| Compound | Symmetry | System | experimental value | Method | Remark | γ$_{surf}$ [J/m^2] |
|---|---|---|---|---|---|---|
| Ru3NiPt2Al6 | Cmmm | (010) surface, 12.8 Å film | - | PBEsol | - | 1.96 |
| (11$\bar{2}$0)-oriented InAlO$_3$ surface | R3c | t$_{film}$ = 5.2 Å | - | SevenNet-0 (machine-learned potential) | - | 0.98 |
| LiAg2 | P-3m1 | (0001) surface, 20.5 Å film | - | RPBE | - | 0.39 |
| (11$\bar{2}$0)-oriented BiSbTe surface | P3m1 | t$_{film}$ = 6.6 Å | - | PBEsol | - | 0.42 |
| hexagonal La2O3 | P-3m1 | (001) surface, 12.1 Å film | - | PBE | doubtful: it includes the strain energy of another functional's geometry | 0.59 |
| PtPdGe2 | Pmc21 | (010) surface, 18.4 Å film | - | optB88-vdW | doubtful: it includes the strain energy of another functional's geometry | 1.65 |
| (100)-oriented PtNiSi$_2$ surface | Pmn2$_1$ | t$_{film}$ = 5.3 Å | - | PBEsol | - | 1.85 |
| (010)-oriented PtNiGe$_2$ surface | P2$_1$/m | t$_{film}$ = 7.2 Å | - | PET-OMat-S (machine-learned potential) | - | 1.13 |
| (001)-oriented scheelite-type SrWO$_4$ surface | - | t$_{film}$ = 5.9 Å | - | PBEsol | - | 0.44 |
| (100)-oriented tetragonal InTe surface | - | t$_{film}$ = 12.9 Å | - | r2SCAN | doubtful: it includes the strain energy of another functional's geometry | 0.16 |
| NaBeAs | P63/mmc | (11-20) surface, 5.7 Å film | - | LAK | doubtful: it includes the strain energy of another functional's geometry | 0.92 |
| (001)-oriented NbAl$_{12}$ surface | Im$\bar{3}$ | t$_{film}$ = 11.4 Å | - | optB88-vdW | doubtful: it includes the strain energy of another functional's geometry | 1.05 |
| Co3Ir | P63/mmc | (0001) surface, 8.2 Å film | - | CHGNet 0.3.0 (machine-learned potential) | - | 1.39 |
| (11$\bar{2}$0)-oriented ordered Mg$_{0.4}$Zn$_{0.6}$S surface | R3m | t$_{film}$ = 7.7 Å | - | PET-MAD-S 1.6 (machine-learned potential) | - | 0.55 |
| (010)-oriented CaF$_2$ surface | Pnma | t$_{film}$ = 3.6 Å | CaF2 (Fm-3m): surface energy = 0.45 J/m² (experimental) | PBEsol | doubtful: it includes the strain energy of another functional's geometry | 0.36 |
| (001)-oriented CrB-type NbB surface | Cmcm | t$_{film}$ = 7.9 Å | - | PBE | doubtful: it includes the strain energy of another functional's geometry | 3.18 |
| (100)-oriented TiAsTe surface | Immm | t$_{film}$ = 7.1 Å | - | PBEsol | - | 1.24 |
| (11$\bar{2}$0)-oriented ordered In$_{0.5}$Al$_{0.5}$As$_{0.5}$P$_{0.5}$ surface | P3m1 | t$_{film}$ = 4.1 Å | - | r2SCAN | - | 0.60 |
| (110)-oriented SiO$_2$ surface | I$\bar{4}$ | t$_{film}$ = 6.2 Å | SiO2 (amorphous): mean surface energy = 0.26 J/m² (siloxane (Si-O-Si) surface) | PBE | doubtful: it includes the strain energy of another functional's geometry | 1.69 |
| (010)-oriented CrB-type ZrSi surface | - | t$_{film}$ = 14.8 Å | - | PBE | doubtful: it includes the strain energy of another functional's geometry | 2.05 |
| (110)-oriented PdAsSe surface | P2$_1$3 | t$_{film}$ = 8.6 Å | - | PET-MAD-S 1.6 (machine-learned potential) | - | 0.79 |
| (111)-oriented Ni surface | - | t$_{film}$ = 16.3 Å | Ni (fcc, Fm-3m): mean surface energy = 1.8 J/m² | MEAM (force field) | - | 1.60 |
| (110)-oriented FeCoNi$_2$ surface | Pmmm | t$_{film}$ = 4.0 Å | - | PBEsol | - | 2.38 |
| Al2AsSb | R3m | (11-20) surface, 6.3 Å film | - | PET-OMat-S (machine-learned potential) | - | 0.59 |
| (111)-oriented Pd surface | - | t$_{film}$ = 4.5 Å | Pd (fcc, Fm-3m): mean surface energy = 2.1 J/m² | LDA | doubtful: it includes the strain energy of another functional's geometry | 1.92 |
| (101)-oriented CuO surface | P4$_2$/mmc | t$_{film}$ = 10.3 Å | - | PBE | - | 0.61 |
| PdPb2 | I4/mcm | (101) surface, 9.1 Å film | - | PBEsol | doubtful: it includes the strain energy of another functional's geometry | 0.66 |
| (0001)-oriented Au$_3$Mg$_2$ surface | P$\bar{3}$m1 | t$_{film}$ = 16.8 Å | - | r2SCAN | doubtful: it includes the strain energy of another functional's geometry | 0.80 |
| (11$\bar{2}$0)-oriented CaGaGeH surface | P3m1 | t$_{film}$ = 10.4 Å | - | PBE | - | 0.72 |
| (100)-oriented BaAl$_4$ surface | I4/mmm | t$_{film}$ = 6.9 Å | - | PBE | - | 0.81 |
| (110)-oriented FePtGa$_2$ surface | P4/mmm | t$_{film}$ = 4.2 Å | - | SevenNet-0 (machine-learned potential) | - | 1.01 |
| (0001)-oriented InCu$_3$O$_2$ surface | R$\bar{3}$m | t$_{film}$ = 6.5 Å | - | PBEsol | - | 0.11 |